Computed values

r²SCAN run on CaLaCuAg in F-43m, no. 216 finished: 5d-projected electron count per La site in the occupied bands = 2.8, E_F-referenced center of mass of the occupied La 5d partial DOS = -1.63 eV, 4f-projected electron count per La site in the occupied bands = 0.1, E_F-referenced center of mass of the occupied La 4f partial DOS = -1.73 eV, 3d-projected electron count per Cu site in the occupied bands = 9.8, E_F-referenced center of mass of the occupied Cu 3d partial DOS = -2.83 eV
r²SCAN run on AgAs2O6 in C2/m finished: 4d-projected electron count per Ag site in the occupied bands = 9.4, centre of gravity of the occupied Ag 4d states with respect to the top of the valence band = -2.73 eV, 4s-projected electron count per As site in the occupied bands = 0.7, centre of gravity of the occupied As 4s states with respect to the top of the valence band = -10.36 eV, 4p-projected electron count per As site in the occupied bands = 1.2, centre of gravity of the occupied As 4p states with respect to the top of the valence band = -6.21 eV
r²SCAN run on RhPdAl4 in C2/m, no. 12 finished: 4d-projected electron count per Rh site in the occupied bands = 8.5, E_F-referenced center of mass of the occupied Rh 4d partial DOS = -3.52 eV, 4d-projected electron count per Pd site in the occupied bands = 9.3, E_F-referenced center of mass of the occupied Pd 4d partial DOS = -4.59 eV, 3p-projected electron count per Al site in the occupied bands = 2.2, E_F-referenced center of mass of the occupied Al 3p partial DOS = -4.67 eV
r²SCAN run on NbV2Pt8 in C2/m, no. 12 finished: 4d-projected electron count per Nb site in the occupied bands = 4.1, E_F-referenced center of mass of the occupied Nb 4d partial DOS = -3.54 eV, 3d-projected electron count per V site in the occupied bands = 3.8, E_F-referenced center of mass of the occupied V 3d partial DOS = -2.25 eV, 5d-projected electron count per Pt site in the occupied bands = 8.9, E_F-referenced center of mass of the occupied Pt 5d partial DOS = -3.84 eV
r²SCAN run on ScMgAg2 in Fm-3m finished: 3d-projected electron count per Sc site in the occupied bands = 2.0, E_F-referenced center of mass of the occupied Sc 3d partial DOS = -1.69 eV, 4d-projected electron count per Ag site in the occupied bands = 9.8, E_F-referenced center of mass of the occupied Ag 4d partial DOS = -5.29 eV
r²SCAN run on L12 PtCu3 finished: 5d-projected electron count per Pt site in the occupied bands = 9.3, E_F-referenced center of mass of the occupied Pt 5d partial DOS = -3.13 eV, 3d-projected electron count per Cu site in the occupied bands = 9.8, E_F-referenced center of mass of the occupied Cu 3d partial DOS = -2.48 eV
r²SCAN run on YRuIrGe2 in I-4m2, no. 119 finished: 4d-projected electron count per Y site in the occupied bands = 2.0, E_F-referenced center of mass of the occupied Y 4d partial DOS = -2.82 eV, 4d-projected electron count per Ru site in the occupied bands = 7.5, E_F-referenced center of mass of the occupied Ru 4d partial DOS = -2.44 eV, 5d-projected electron count per Ir site in the occupied bands = 8.1, E_F-referenced center of mass of the occupied Ir 5d partial DOS = -3.27 eV
r2SCAN+U run on Bi2FeTiO6 in Pm, no. 6 finished: 6s-projected electron count per Bi site in the occupied bands = 1.7, centre of gravity of the occupied Bi 6s states with respect to the top of the valence band = -9.79 eV, 6p-projected electron count per Bi site in the occupied bands = 1.4, centre of gravity of the occupied Bi 6p states with respect to the top of the valence band = -5.02 eV, 3d-projected electron count per Fe site in the occupied bands = 6.2, centre of gravity of the occupied Fe 3d states with respect to the top of the valence band = -3.27 eV
r2SCAN+U run on K2Co2(SO4)3 in P2_12_12_1, no. 19 finished: 2p-projected electron count per O site in the occupied bands = 5.0, centre of gravity of the occupied O 2p states with respect to the top of the valence band = -3.54 eV
r²SCAN run on La3CuZn2 in Cmmm finished: 3d-projected electron count per Zn site in the occupied bands = 9.9, E_F-referenced center of mass of the occupied Zn 3d partial DOS = -7.19 eV
r²SCAN run on W5Mo6Al in Immm, no. 71 finished: 5d-projected electron count per W site in the occupied bands = 4.8, E_F-referenced center of mass of the occupied W 5d partial DOS = -2.91 eV, 4d-projected electron count per Mo site in the occupied bands = 5.3, E_F-referenced center of mass of the occupied Mo 4d partial DOS = -2.76 eV, 3p-projected electron count per Al site in the occupied bands = 2.3, E_F-referenced center of mass of the occupied Al 3p partial DOS = -3.29 eV
r²SCAN run on CsAuGa2 in Cmcm finished: 5p-projected electron count per Cs site in the occupied bands = 5.9, E_F-referenced center of mass of the occupied Cs 5p partial DOS = -10.11 eV, 5d-projected electron count per Au site in the occupied bands = 9.6, E_F-referenced center of mass of the occupied Au 5d partial DOS = -5.18 eV, 4s-projected electron count per Ga site in the occupied bands = 1.4, E_F-referenced center of mass of the occupied Ga 4s partial DOS = -5.93 eV
r²SCAN run on Hf3GeO8 in I-42m, no. 121 finished: 2p-projected electron count per O site in the occupied bands = 5.0, centre of gravity of the occupied O 2p states with respect to the top of the valence band = -2.48 eV
r²SCAN run on Ti2Ta in P6/mmm, no. 191 finished: 3d-projected electron count per Ti site in the occupied bands = 2.9, E_F-referenced center of mass of the occupied Ti 3d partial DOS = -1.45 eV, 5d-projected electron count per Ta site in the occupied bands = 4.1, E_F-referenced center of mass of the occupied Ta 5d partial DOS = -1.84 eV
r²SCAN run on BaGeN in C2/m finished: 2p-projected electron count per N site in the occupied bands = 3.6, E_F-referenced center of mass of the occupied N 2p partial DOS = -5.82 eV
r²SCAN run on BaMg2Ag2 in I4/mmm, no. 139 finished: 5p-projected electron count per Ba site in the occupied bands = 6.0, E_F-referenced center of mass of the occupied Ba 5p partial DOS = -13.98 eV, 4d-projected electron count per Ag site in the occupied bands = 9.9, E_F-referenced center of mass of the occupied Ag 4d partial DOS = -5.12 eV
r²SCAN run on HfZnAl in P63/mmc finished: 5d-projected electron count per Hf site in the occupied bands = 3.4, E_F-referenced center of mass of the occupied Hf 5d partial DOS = -2.25 eV, 3d-projected electron count per Zn site in the occupied bands = 9.9, E_F-referenced center of mass of the occupied Zn 3d partial DOS = -7.69 eV, 3p-projected electron count per Al site in the occupied bands = 2.8, E_F-referenced center of mass of the occupied Al 3p partial DOS = -3.14 eV
r²SCAN run on VWIrPt in Pmmm, no. 47 finished: 3d-projected electron count per V site in the occupied bands = 3.9, E_F-referenced center of mass of the occupied V 3d partial DOS = -2.05 eV, 5d-projected electron count per W site in the occupied bands = 4.9, E_F-referenced center of mass of the occupied W 5d partial DOS = -3.15 eV, 5d-projected electron count per Ir site in the occupied bands = 7.9, E_F-referenced center of mass of the occupied Ir 5d partial DOS = -3.67 eV
r²SCAN run on Hf3Zn2 in P4/mmm, no. 123 finished: 5d-projected electron count per Hf site in the occupied bands = 3.4, E_F-referenced center of mass of the occupied Hf 5d partial DOS = -1.82 eV, 3d-projected electron count per Zn site in the occupied bands = 9.9, E_F-referenced center of mass of the occupied Zn 3d partial DOS = -7.45 eV
r²SCAN run on Ca6Pd2Sn in Immm, no. 71 finished: 4d-projected electron count per Pd site in the occupied bands = 9.7, E_F-referenced center of mass of the occupied Pd 4d partial DOS = -3.01 eV, 5s-projected electron count per Sn site in the occupied bands = 1.8, E_F-referenced center of mass of the occupied Sn 5s partial DOS = -7.10 eV, 5p-projected electron count per Sn site in the occupied bands = 4.3, E_F-referenced center of mass of the occupied Sn 5p partial DOS = -1.69 eV
r²SCAN run on Ti6CoAs2 in P-62m, no. 189 finished: 4p-projected electron count per As site in the occupied bands = 3.9, E_F-referenced center of mass of the occupied As 4p partial DOS = -4.15 eV
r2SCAN+U run on NaMnF4 in P2_1/c, no. 14 finished: 3d-projected electron count per Mn site in the occupied bands = 4.7, centre of gravity of the occupied Mn 3d states with respect to the top of the valence band = -3.59 eV, 2p-projected electron count per F site in the occupied bands = 5.7, centre of gravity of the occupied F 2p states with respect to the top of the valence band = -3.62 eV
r²SCAN run on Ac2AuIrO8 in P-1, no. 2 finished: 5d-projected electron count per Ir site in the occupied bands = 5.9, centre of gravity of the occupied Ir 5d states with respect to the top of the valence band = -5.56 eV, 2p-projected electron count per O site in the occupied bands = 4.7, centre of gravity of the occupied O 2p states with respect to the top of the valence band = -2.89 eV
r²SCAN run on RaSrF4 in I4_1/amd, no. 141 finished: 2p-projected electron count per F site in the occupied bands = 5.8, centre of gravity of the occupied F 2p states with respect to the top of the valence band = -0.89 eV